Calculated properties

Cd₃Ga₂GeO₈ in Cm, neutral oxygen vacancy (site 5 of 8), calculated in a cell of 28 atoms | DD-RSH-CAM | calculated maximum bandgap in the neighbourhood of the Fermi energy 2.583 eV | calculated HOMO-LUMO gap 2.583 eV
SrCa₂Zn₈Ga in R-3m | r2SCAN | calculated band gap 0.0 eV
Ti₅Cr in Cmmm | MACE-MPA-0 (machine-learned potential) (remark: without LO-TO splitting) | ω_max(Γ) 240 cm⁻¹
Cd₄HgSSe₄ in Imm2 | r2SCAN | hole effective mass (harmonic mean over directions) 0.247 m₀
V₄SnC₂Se(11-20) in P-6m2, t_film = 4.6 Å | HISS | WF 4.2 eV
SrCuAs in I41md, Ag substituting for Sr, 1 in 10 | r2SCAN | substitution energy 3.4 eV
Al6BP7 in R3m, As substituting for P (site 4 of 7), 1 in 21 | r2SCAN | substitution energy 0.3 eV
RuCo₂CuAl₄(100) in I4/mmm, t_film = 3.9 Å | PBEsol | WF 4.8 eV